Computed values

1. gas-phase reaction Ga(tBu)3 → GaH(tBu)2 + Me2C=CH2: transition-state theory on CCSD(T)//PBE0-D3(BJ) (remark: not checked against measurements) log10 k∞ (s⁻¹) at 200 °C -2.7, log10 k∞ (s⁻¹) at 300 °C 0.1, log10 k∞ (s⁻¹) at 400 °C 2.1
2. gas-phase reaction Nb(OEt)5 → NbH(OEt)4 + MeCHO: transition-state theory on ωB97M-V//PBE0-D3(BJ) (remark: not checked against measurements; the saddle lies below the separated products) log10 k∞ (s⁻¹) at 200 °C -5.2, log10 k∞ (s⁻¹) at 300 °C -2.0, log10 k∞ (s⁻¹) at 400 °C 0.3
3. gas-phase reaction TiCpH(OMe)2 → TiCp(OMe) + MeOH: transition-state theory on CCSD(T)//PBE0-D3(BJ) (remark: not checked against measurements; the saddle lies below the separated products; the products need a change of spin) log10 k∞ (s⁻¹) at 200 °C -10.5, log10 k∞ (s⁻¹) at 300 °C -6.2, log10 k∞ (s⁻¹) at 400 °C -3.2
4. the gas-phase reaction SiH2I2 → SiHI + HI: transition-state theory on PBE0-D3(BJ)//ωB97M-V (remark: not checked against measurements; the saddle lies below the separated products) log10 k∞ (s⁻¹) at 200 °C -11.3, log10 k∞ (s⁻¹) at 300 °C -6.6, log10 k∞ (s⁻¹) at 400 °C -3.5
5. gas-phase reaction GaH2Br → GaH + HBr: transition-state theory on r2SCAN-D4//PBE0-D3(BJ) (remark: not checked against measurements; the saddle lies below the separated products) log10 k∞ (s⁻¹) at 200 °C -7.7, log10 k∞ (s⁻¹) at 300 °C -3.9, log10 k∞ (s⁻¹) at 400 °C -1.2
6. the gas-phase reaction Cu(OEt) → CuH + MeCHO: transition-state theory on CCSD(T)//PBE0-D3(BJ) (remark: not checked against measurements) log10 k∞ (s⁻¹) at 200 °C 2.6, log10 k∞ (s⁻¹) at 300 °C 4.4, log10 k∞ (s⁻¹) at 400 °C 5.8
7. gas-phase reaction GaH2(iBu) → GaH + isobutane: transition-state theory on CCSD(T)//PBE0-D3(BJ) (remark: not checked against measurements) log10 k∞ (s⁻¹) at 200 °C -14.8, log10 k∞ (s⁻¹) at 300 °C -9.8, log10 k∞ (s⁻¹) at 400 °C -6.4
8. gas-phase reaction IrHF5 → IrF4 + HF: transition-state theory on PBE0-D3(BJ) (remark: not checked against measurements; a lower saddle may have been missed) log10 k∞ (s⁻¹) at 200 °C 5.2, log10 k∞ (s⁻¹) at 300 °C 6.7, log10 k∞ (s⁻¹) at 400 °C 7.8
9. gas-phase reaction Hf(nBu)(NMe2)3 → HfH(NMe2)3 + C4H8, C4H8: 1-butene: transition-state theory on CCSD(T)//PBE0-D3(BJ) (remark: not checked against measurements) log10 k∞ (s⁻¹) at 200 °C -2.4, log10 k∞ (s⁻¹) at 300 °C 0.3, log10 k∞ (s⁻¹) at 400 °C 2.2
10. gas-phase reaction Mo(OEt)6 → Mo(OH)(OEt)5 + C2H4: transition-state theory on ωB97M(2)//PBE0-D3(BJ) (remark: not checked against measurements) log10 k∞ (s⁻¹) at 200 °C -13.8, log10 k∞ (s⁻¹) at 300 °C -9.0, log10 k∞ (s⁻¹) at 400 °C -5.6
11. the gas-phase reaction Bi(NHMe)3 → BiH(NHMe)2 + HN=CH2: transition-state theory on r2SCAN-D4//PBE0-D3(BJ) (remark: not checked against measurements) log10 k∞ (s⁻¹) at 200 °C -4.8, log10 k∞ (s⁻¹) at 300 °C -1.7, log10 k∞ (s⁻¹) at 400 °C 0.6
12. gas-phase reaction ZnH(vinyl) → ZnH2 + C2H2: transition-state theory on ωB97M-V//PBE0-D3(BJ) (remark: not checked against measurements) log10 k∞ (s⁻¹) at 200 °C -12.3, log10 k∞ (s⁻¹) at 300 °C -7.8, log10 k∞ (s⁻¹) at 400 °C -4.6
13. gas-phase reaction BH2(OEt) → BH2(OH) + C2H4: transition-state theory on PBE0-D3(BJ) (remark: not checked against measurements) log10 k∞ (s⁻¹) at 200 °C -15.2, log10 k∞ (s⁻¹) at 300 °C -10.1, log10 k∞ (s⁻¹) at 400 °C -6.5
14. gas-phase reaction In(tBu)3 → InH(tBu)2 + Me2C=CH2: transition-state theory on CCSD(T)//PBE0-D3(BJ) (remark: not checked against measurements) log10 k∞ (s⁻¹) at 200 °C -4.1, log10 k∞ (s⁻¹) at 300 °C -1.1, log10 k∞ (s⁻¹) at 400 °C 1.0
15. gas-phase reaction Ga(nBu)Cl2 → GaHCl2 + C4H8, C4H8: 1-butene: transition-state theory on r2SCAN-D4//PBE0-D3(BJ) (remark: not checked against measurements) log10 k∞ (s⁻¹) at 200 °C -5.2, log10 k∞ (s⁻¹) at 300 °C -2.0, log10 k∞ (s⁻¹) at 400 °C 0.3
16. gas-phase reaction AlH2(tBu) → AlH3 + Me2C=CH2: transition-state theory on ωB97M-V//PBE0-D3(BJ) (remark: not checked against measurements) log10 k∞ (s⁻¹) at 200 °C -0.8, log10 k∞ (s⁻¹) at 300 °C 1.5, log10 k∞ (s⁻¹) at 400 °C 3.2
17. gas-phase reaction Sn(OiPr)4 → Sn(OH)(OiPr)3 + propene: transition-state theory on r2SCAN-D4//PBE0-D3(BJ) (remark: not checked against measurements) log10 k∞ (s⁻¹) at 200 °C -10.5, log10 k∞ (s⁻¹) at 300 °C -6.1, log10 k∞ (s⁻¹) at 400 °C -3.0
18. gas-phase reaction SiH2(NMe2)2 → SiH3(NMe2) + MeN=CH2: transition-state theory on ωB97M(2)//PBE0-D3(BJ) (remark: not checked against measurements) log10 k∞ (s⁻¹) at 200 °C -20.3, log10 k∞ (s⁻¹) at 300 °C -14.4, log10 k∞ (s⁻¹) at 400 °C -10.3
19. gas-phase reaction Sn(NEtMe)4 → Sn(NHMe)(NEtMe)3 + C2H4: transition-state theory on PBE0-D3(BJ) (remark: not checked against measurements) log10 k∞ (s⁻¹) at 200 °C -14.7, log10 k∞ (s⁻¹) at 300 °C -9.8, log10 k∞ (s⁻¹) at 400 °C -6.4
20. the gas-phase reaction TiH(OEt)3 → Ti(OEt)2 + EtOH: transition-state theory on ωB97M(2)//PBE0-D3(BJ) (remark: not checked against measurements; the saddle lies below the separated products; the program warned about an electronic state; the products need a change of spin) log10 k∞ (s⁻¹) at 200 °C -13.0, log10 k∞ (s⁻¹) at 300 °C -8.4, log10 k∞ (s⁻¹) at 400 °C -5.1
21. gas-phase reaction TeEt2 → TeHEt + C2H4: transition-state theory on CCSD(T)//PBE0-D3(BJ) (remark: not checked against measurements) log10 k∞ (s⁻¹) at 200 °C -12.2, log10 k∞ (s⁻¹) at 300 °C -7.6, log10 k∞ (s⁻¹) at 400 °C -4.4
22. the gas-phase reaction SeH(OH) → Se + H2O: transition-state theory on PBE0-D3(BJ) (remark: not checked against measurements; the products need a change of spin) log10 k∞ (s⁻¹) at 200 °C -6.3, log10 k∞ (s⁻¹) at 300 °C -2.9, log10 k∞ (s⁻¹) at 400 °C -0.5
23. gas-phase reaction Ta(NEt)(OiPr)3 → Ta(NEt)(OH)(OiPr)2 + propene: transition-state theory on PBE0-D3(BJ) (remark: not checked against measurements) log10 k∞ (s⁻¹) at 200 °C -13.8, log10 k∞ (s⁻¹) at 300 °C -8.9, log10 k∞ (s⁻¹) at 400 °C -5.5
24. gas-phase reaction SnMe3(NEt2) → SnMe3(NHEt) + C2H4: transition-state theory on ωB97M-V//PBE0-D3(BJ) (remark: not checked against measurements) log10 k∞ (s⁻¹) at 200 °C -14.6, log10 k∞ (s⁻¹) at 300 °C -9.7, log10 k∞ (s⁻¹) at 400 °C -6.3
25. gas-phase reaction Cu(OMe) → CuH + HCHO: transition-state theory on ωB97M-V//PBE0-D3(BJ) (remark: not checked against measurements) log10 k∞ (s⁻¹) at 200 °C 1.0, log10 k∞ (s⁻¹) at 300 °C 3.1, log10 k∞ (s⁻¹) at 400 °C 4.6
26. gas-phase reaction SbH2(NHMe) → SbH + MeNH2: transition-state theory on ωB97M(2)//PBE0-D3(BJ) (remark: not checked against measurements; the products need a change of spin) log10 k∞ (s⁻¹) at 200 °C -7.0, log10 k∞ (s⁻¹) at 300 °C -3.5, log10 k∞ (s⁻¹) at 400 °C -1.0
27. gas-phase reaction ZnCl(NHiPr) → ZnCl(NH2) + propene: transition-state theory on ωB97M-V//PBE0-D3(BJ) (remark: not checked against measurements) log10 k∞ (s⁻¹) at 200 °C -17.7, log10 k∞ (s⁻¹) at 300 °C -12.3, log10 k∞ (s⁻¹) at 400 °C -8.5
28. gas-phase reaction In(tBu)Cl2 → InHCl2 + Me2C=CH2: transition-state theory on ωB97M-V//PBE0-D3(BJ) (remark: not checked against measurements) log10 k∞ (s⁻¹) at 200 °C -10.7, log10 k∞ (s⁻¹) at 300 °C -6.6, log10 k∞ (s⁻¹) at 400 °C -3.7
29. gas-phase reaction Pb(OEt)4 → PbH(OEt)3 + MeCHO: transition-state theory on PBE0-D3(BJ) (remark: not checked against measurements) log10 k∞ (s⁻¹) at 200 °C -5.9, log10 k∞ (s⁻¹) at 300 °C -2.6, log10 k∞ (s⁻¹) at 400 °C -0.2
30. gas-phase reaction GeMe3(NEtMe) → GeMe3(NHMe) + C2H4: transition-state theory on ωB97M(2)//PBE0-D3(BJ) (remark: not checked against measurements) log10 k∞ (s⁻¹) at 200 °C -15.6, log10 k∞ (s⁻¹) at 300 °C -10.6, log10 k∞ (s⁻¹) at 400 °C -7.0
31. gas-phase reaction Sb(OiPr)3 → SbH(OiPr)2 + Me2CO: transition-state theory on CCSD(T)//PBE0-D3(BJ) (remark: not checked against measurements) log10 k∞ (s⁻¹) at 200 °C -6.4, log10 k∞ (s⁻¹) at 300 °C -2.9, log10 k∞ (s⁻¹) at 400 °C -0.5
32. gas-phase reaction Cu(OiPr) → CuH + Me2CO: transition-state theory on CCSD(T)//PBE0-D3(BJ) (remark: not checked against measurements) log10 k∞ (s⁻¹) at 200 °C 2.8, log10 k∞ (s⁻¹) at 300 °C 4.7, log10 k∞ (s⁻¹) at 400 °C 6.0